Formula & Symmetry & System & Functional & Remark & Result & lab value \\
\hline
Zr3TaC4 & Pm-3m & - & PET-OMat-S (machine-learned potential) & - & isotropic shear modulus μ (Hill approximation) 171.9 GPa; Young's modulus E in the Hill approximation 415.8 GPa; elastic modulus C$_{11}$ 506.7 GPa; elastic modulus C$_{12}$ 104.6 GPa; elastic modulus C$_{44}$ 154.8 GPa; Voigt-Reuss-Hill Poisson ratio ν$_{VRH}$ 0.210 & - \\
orthorhombic LaY$_{2}$NbO$_{7}$ & No. 63 & - & optB88-vdW & doubtful: it includes the strain energy of another functional's geometry & formation energy from the elements -3.71 eV per atom & - \\
LuGaO3 & P63/mmc & - & PBE & - & lattice constant a 3.458 Å; c-axis lattice parameter 11.72 Å; D$_{calc}$ 8.008 g/cc; mean nearest-neighbour (NN) spacing 2.005 Å; minimum first-shell coordination distance d$_{min}$ of Lu 2.232 Å; largest Lu–ligand distance in the first coordination shell 2.232 Å & LuGaO3 (phase not stated): density = 8.8 g/cm³ \\
cubic AuInAl & No. 216 & - & SevenNet-l3i5 (machine-learned potential) & without LO-TO splitting & top zone-centre optical mode 148 cm^-1 & - \\
D022 VAl$_{3}$ & - & - & r2SCAN & - & lattice constant a 3.742 Å; c-axis lattice parameter 8.236 Å; D$_{calc}$ 3.798 g/cc; mean nearest-neighbour (NN) spacing 2.646 Å; minimum first-shell coordination distance d$_{min}$ of Al 2.646 Å; largest Al–ligand distance in the first coordination shell 2.782 Å & a = 3.78, c = 8.321 Å (D022) \\
HfSSe & - & two-dimensional structure & HSE06 & doubtful & valence band maximum below the vacuum level 6.17 eV & - \\
MnZnGe & P21/m & - & PBE & - & net magnetization 0.00 μ_B/atom & - \\
Mo$_{2}$SSe$_{3}$ & - & two-dimensional structure, strained +0.8% along both in-plane axes & LDA & doubtful & conduction band minimum below the vacuum level 4.45 eV & - \\